| compound | symmetry | case | theory | remark | result |
|---|---|---|---|---|---|
| SnSi3O8 | Cmmm | - | TM | - | volume per atom 8.9 Å³ per atom |
| Fe5RhPd2 | I4/mmm | - | r2SCAN meta-GGA | - | magnetic moment 2.05 μ_B/atom |
| Cd6S5Se | P31m | - | B3PW91 | - | computed E_g^dir 2.391 eV |
| CuAlF6 | P-3 | -1.6% biaxial strain in the (0001) plane | MACE-MPA-0+D3(BJ) (machine-learned potential) | - | volume per atom 11.2 Å³ per atom |
| Cd5Cu | Cmmm | at 4 GPa | MS-B86bl | - | computed E_g 0.00 eV |
| Ru2Cu3 | R-3m | - | GGA-PBEsol | - | bulk modulus B_0 214 GPa |
| CoNi3Al4 | Pmmm | - | r2SCAN meta-GGA | - | volume per atom 11.6 Å³ per atom |
| Co2Cu4Al | C2/m | (001)-plane biaxial strain: -3% | EAM (force field) | doubtful: it relaxed to a cell whose proportions differ from the given one's by over 8% | energy relative to the unstrained structure 13.34 meV/atom; mean in-plane stress σ_∥ (positive = tensile) -6.090 GPa |
| C8H6BrN3O2 | P-1 | under an applied pressure of 2 GPa | r²SCAN0 | - | computed E_g 4.46 eV |
| BaRh3Sn2 | P6/mmm | - | GGA-PBEsol | without LO-TO splitting | ω_max(Γ) 246 cm-1 |
| Mn2Ni3Zn | P-3m1 | - | GGA-PBEsol | - | magnetic moment 1.43 μ_B/atom |
| BaMg2LaNi | P4/mmm | - | GGA-PBEsol | - | DOS near E_F (about ±0.2 eV) 0.637 states/eV per atom |